First-principles data

HSE12s gives LaScC (Pmmn) a density of states within about 0.2 eV of the Fermi level of 0.639 states/eV per atom.

optB86b-vdW+SOC gives Ru$_2$MnAs (Fm-3m, cubic) a density of states within about 0.2 eV of the Fermi level of 0.643 states/eV per atom, a largest spin moment on one atom of 3.272 μB and a largest orbital moment on one atom, in size of 0.037 μB.

MS-PBEl predicts that CuAuSn (I4/mmm) (+1.5% biaxial strain in the (001) plane) has a density of states within about 0.2 eV of the Fermi level of 0.290 states/eV per atom and a mean in-plane stress, positive in tension of 1.500 GPa.

SG4 gives Cu$_2$Mg$_2$Ba (I4/mmm, tetragonal) (uniaxial strain ∥ [001]: -1.5%) a density of states within about 0.2 eV of the Fermi level of 0.583 states/eV per atom and a uniaxial stress, positive in tension of -0.472 GPa.

PBEsol predicts that V4NbSi4 (I4/m) has a density of states within about 0.2 eV of the Fermi level of 0.855 states/eV per atom.

HISS predicts that VZr$_2$Ta$_2$N$_5$ (P-6m2, hexagonal) (cell parameters taken from Ta$_2$Nb$_2$VN$_5$) has a density of states within about 0.2 eV of the Fermi level of 0.280 states/eV per atom.

SOGGA predicts that ZrNb (P4/nmm) has a density of states within about 0.2 eV of the Fermi level of 1.420 states/eV per atom and a mean Fermi velocity of 3.933 10⁵ m/s.

optB88-vdW predicts that La4Pd2Zn2BC (I4/mmm) (+2.4% uniaxial strain along [100]) has a density of states within about 0.2 eV of the Fermi level of 0.686 states/eV per atom.

r2SCAN+SOC predicts that Mo3N (P-6m2) has a density of states within about 0.2 eV of the Fermi level of 1.120 states/eV per atom and a mean Fermi velocity of 2.822 10⁵ m/s.

LDA gives GdAgO (P4/nmm) a density of states within about 0.2 eV of the Fermi level of 0.174 states/eV per atom, a spin polarisation near the Fermi level of -14.02 % and a largest spin moment on one atom of 6.855 μB.

LDA (VWN) predicts that ZnRu$_2$Y$_2$ (Immm, orthorhombic) has a density of states within about 0.2 eV of the Fermi level of 0.875 states/eV per atom.

HSE06 predicts that AlV$_3$ (Cmmm, orthorhombic) has a density of states within about 0.2 eV of the Fermi level of 0.827 states/eV per atom and a mean Fermi velocity of 3.543 10⁵ m/s.

HSE06 gives GaZnNiSr (R3m, rhombohedral) a density of states within about 0.2 eV of the Fermi level of 0.430 states/eV per atom, a mean Fermi velocity of 5.901 10⁵ m/s, a shear modulus (Hill average) of 22.28 GPa, a Young's modulus (Hill average) of 58.81 GPa, an elastic constant C11 of 124.9 GPa and an elastic constant C12 of 49.95 GPa.

OFR2 predicts that Al$_6$CuPdBa$_2$ (R-3m, rhombohedral) has a density of states within about 0.2 eV of the Fermi level of 0.286 states/eV per atom.

r2SCAN+D3(BJ) gives IrBa (R-3m, rhombohedral) a density of states within about 0.2 eV of the Fermi level of 0.707 states/eV per atom, a mean Fermi velocity of 3.290 10⁵ m/s and a largest spin moment on one atom of 0.532 μB.

HSE06 gives SnInMg$_6$ (P-6m2, hexagonal) (remark: doubtful: the k-mesh, or the interpolation on it, may be too coarse) a density of states within about 0.2 eV of the Fermi level of 0.367 states/eV per atom.